DFT (r2SCAN) predicts that PtPN (P213) has an average electron effective mass of 0.49 m0.